Simulation summary

- HfAl, (11-20) film, about 8 Å thick, with Mn for the outermost Al: DFT (PBE) mean distance to the closest neighbouring atom 2.709 Å, thickness t measured between outermost atomic centres 5.955 Å, distance from a substituent to the closest unsubstituted atom of the slab 2.496 Å
- RbCuBr3 (No. 60), (010) surface plane, d_slab = 12.2 Å: DFT (PBEsol) (remark: not the ground state) WF 4.9 eV
- L12 Co3Pd: MEAM (force field) Voigt–Reuss–Hill shear modulus 163.1 GPa, modulus of elasticity (Hill average) 410.9 GPa, max. Γ phonon freq. (computed cell) 266.3 cm-1, mixing enthalpy (reference states: Pd and Co, both in space group Fm-3m) -92.75 meV atom⁻¹, ν (Hill average) 0.260, isotropic aggregate V_P 7.255 km s⁻¹
- Co2NiSi6 (No. 139), (100) surface plane, d_slab = 7.5 Å: DFT (LDA) (remark: doubtful: the cell's symmetry or starting geometry may have kept it from a lower structure) WF 5.2 eV
- 4H-zinc monosulfide (No. 186), zinc-site indium (In_Zn) (site 2 of 2), 6.25% In doping: hybrid DFT (HSE06) computed energy of the lowest unoccupied state relative to the highest occupied state 0.000 eV
- W3S4Se2 (No. 156), neutral sulfur vacancy (V_S) (site 1 of 4), 36-atom cell, μ_i = μ_i(pure element): rev-vdW-DF2 defect formation energy 3.6 eV
- elemental iron, (001) film, approximately 8 Å thick, with Co on the outermost Fe sites: DFT (PBEsol) (remark: doubtful: the cells may be in different spin or electronic states, so their differences needn't come from the stated change) WF 4.8 eV
- Hf2ZrS6, sheet: DFT (PBE) computed energy band gap 1.1 eV
- ordered Mo0.5W0.5Se0.5Te1.5 (No. 25): GLLB-SC m_e* 0.59 m₀
- NaBiSSe (No. 160): HSE06@PBE computed energy band gap 1.9 eV
- disodium sulfate-V: HSE06@PBE computed energy band gap 7.0 eV
- Li6ZnO4 (No. 137), neutral hydrogen interstitial (H_i), supercell of 44 atoms: DFT (PBE) maximum atomic displacement in the host lattice 0.362 Å
- ordered In0.6Al0.4P (No. 119): DFT (PBE) (remark: doubtful: it includes the strain energy of another functional's geometry) ΔH_f -0.4 eV/atom
- In2AlPAs2 (No. 156), (11-20) surface plane, d_slab = 8.4 Å: HSEsol valence band maximum below the vacuum level 5.7 eV
- In2AlP3 (No. 156): PBE0@PBE computed largest gap near E_F 2.477 eV, computed energy of the lowest unoccupied state relative to the highest occupied state 2.477 eV
- Ba2Li2CS (No. 187): PBE0@PBE computed energy band gap 1.7 eV